Simulation summary

Q: What does r²SCAN+rVV10 with HSE06 band edges give for a film of Te (101̄0) on InN (101̄0)?
A: The Ev(Te) - Ev(InN) is 1.40 eV and the Ec(Te) - Ec(InN) is 1.13 eV.

Task: estimate the r²SCAN+rVV10 with HSE06 band edges result for a film of Cu₂ZnGeTe₄ (001) on zinc-blende BN (100).
Answer: Ev(Cu₂ZnGeTe₄) - Ev(BN) 1.30 eV and Ec(Cu₂ZnGeTe₄) - Ec(BN) -4.11 eV

Q: What does r²SCAN+rVV10 with HSE06 band edges give for Pmc21 ScAlN2(110) [wurtzite (10-10)] on P63mc CdS(11-20)?
A: The Ev(ScAlN₂) - Ev(CdS) is -0.01 eV and the Ec(ScAlN₂) - Ec(CdS) is 2.01 eV.

Q: What does r²SCAN+rVV10 with HSE06 band edges give for a film of SnO₂ (100) on PtS (110)?
A: The Ev(SnO₂) - Ev(PtS) is -2.63 eV and the Ec(SnO₂) - Ec(PtS) is -1.34 eV.

Task: estimate the r²SCAN+rVV10 with HSE06 band edges result for a film of K₂PdCl₄ (001) on CaSc₂O₄ (001).
Answer: Ev(K₂PdCl₄) - Ev(CaSc₂O₄) -0.64 eV and Ec(K₂PdCl₄) - Ec(CaSc₂O₄) -2.79 eV

Task: estimate the r²SCAN+rVV10 with HSE06 band edges result for a film of cubic ZrO₂ (111) on SnSb₂Te₄ (0001).
Answer: Ev(ZrO₂) - Ev(SnSb₂Te₄) -2.60 eV and Ec(ZrO₂) - Ec(SnSb₂Te₄) 2.18 eV

Q: What does r²SCAN+rVV10 with HSE06 band edges give for a film of CuInTe₂ (001) on InGaSb₂ (001) [zincblende (100)], fit 3 (remark: not checked against measurements)?
A: The Ev(CuInTe₂) - Ev(InGaSb₂) is -0.12 eV and the Ec(CuInTe₂) - Ec(InGaSb₂) is 0.60 eV.

Task: estimate the r²SCAN+rVV10 with HSE06 band edges result for P42/nmc ZrO2(100) on P-3m1 ThCu2P2(0001).
Answer: Ev(ZrO₂) - Ev(ThCu₂P₂) -3.14 eV and Ec(ZrO₂) - Ec(ThCu₂P₂) 2.21 eV